Within r²SCAN+rVV10, chalcopyrite CdSiAs₂ is found to have a shear modulus of 34 GPa and a Young's modulus of 89 GPa.
Within DFT (r2SCAN), Mn₂LaP₂ (I4/mmm) is found to have a magnetic moment of 0.00 μB per atom.
Within DFT (r2SCAN), Zr5ZnSn3 (P63/mcm) is found to have a volume of 21.3 Å³ per atom.
Within DFT (r2SCAN), IrV₂B₂ (Pnnm) is found to have a magnetic moment of 0.00 μB per atom.
B2 AlPd was studied in r²SCAN+DMFT at 600 K with a fixed double counting, where its magnetic ions' share of the states at the poorer edge of the gap by DMFT, taken as 0 if there is no gap or a wide band sets it equals 0.00 %.
Ir₃Zr₇ (P6₃mc) was studied in DFT (r2SCAN), where its mass that the first step takes up as H2 equals 0.08 %.
Within DFT (r2SCAN), Lu₆Ge₄O₁₇ (P2/c) is found to have a magnetic moment of 0.00 μB per atom.
Sn₄Ni₃ (C2/m) was studied in DFT-PBEsol, where its density equals 8.84 g/cm³, its energy above competing phases equals -15 meV/atom and its states at Fermi level equals 0.40 per eV per atom. Experiment gives it a density of 8.65 g/cm³ (298 K).
MnYB (P4/nmm) was studied in DFT (r2SCAN), where its formation energy equals -0.32 eV per atom.
Within DFT (r2SCAN), monoclinic VInO₄ (C2/m) is found to have a density of 4.60 g/cm³, an energy above competing phases of 24 meV/atom and a cohesive energy of 5.31 eV/atom. Measurements on VInO4 (phase not stated) find a density of 4.61 g/cm³ (crystalline phase).
The (0 2 1) facet of C₇H₂N₂S₂F₃ (P1̄) was studied in r²SCAN+rVV10, where its surface energy equals 0.14 J/m².
Within r²SCAN+rVV10, Li₂KSb (Pmmn) is found to have a volume of 27.0 Å³ per atom.